DFT (PBEsol) predicts that VNbLi₂S₄ (P6̄m2, No. 187) has a Debye characteristic temperature from elastic data of 533.0 K.

DFT (PBEsol) predicts that InGa2AlSb4 (I-4) (remark: doubtful: the gap is so narrow that the bands may be inverted) has an electron effective mass m* of 0.02 m₀.

N12 gives Zr2IrRu3 (R-3m) (remark: doubtful: it includes the strain energy of another functional's geometry) a ΔEf of -0.45 eV atom⁻¹.

DFT (PBEsol) gives MgCd2Te3 (C222) (C222 order with 13% unlike pairs) a ΔEf of -0.45 eV atom⁻¹.

hybrid DFT (HSE06) gives VTa₃O₈ (I4̄2m, No. 121) a maximum local spin moment of 1.915 μ_B.

DFT (r2SCAN) predicts that TaNi (Pm-3m) has a density of states within about 0.2 eV of the Fermi energy of 1.340 states/eV per atom and a mean Fermi speed of 3.382 10⁵ m/s.

DFT (PBEsol) gives Mn₃Si₄ (I4/mmm, No. 139) (ferromagnetic) a volume of 10.9 A^3/atom.

DFT (LDA) predicts that PbInI₃ (Cmcm, No. 63) (remark: doubtful: it includes the strain energy of another functional's geometry) has a ΔEf of -0.79 eV atom⁻¹.

WC gives Mg₆Te₅Se (C2/m, No. 12) (-3.6% [010] uniaxial strain) a volume of 24.9 A^3/atom.

DFT (r2SCAN) gives HfVCN (R3m, No. 160) (-0.75% [11̄00] uniaxial strain) a density of states within about 0.2 eV of the Fermi energy of 0.435 states/eV per atom, a mean Fermi speed of 4.106 10⁵ m/s, an energy relative to the unstrained structure of 0.856 meV/atom and a uniaxial stress (+ tensile, − compressive) of -3.494 GPa.

DFT (r2SCAN) gives TlAsP2O6 (P21) (remark: doubtful: it includes the strain energy of another functional's geometry) a ΔEf of -1.61 eV atom⁻¹.

DFT (LDA) gives PbSnTe2 (P4/mmm) a K0 of 50 GPa.